compound  functional  result
CH2C(CH)C(CH2)CH2 on Al-terminated RuAl(100)  rev-vdW-DF2  closest C(ads)–Al(surf) contact 1.98 Å; longest C–C bond in the adsorbed species 1.48 Å
cyclo[CCCHCHCH] adsorbed on Al-terminated Al3Ti(110)  rev-vdW-DF2  closest C(ads)–Al(surf) contact 2.05 Å; closest C(ads)–Ti(surf) contact 2.41 Å; longest C–C bond in the adsorbed species 1.47 Å; carbon–hydrogen bond length in the adsorbate 1.09 Å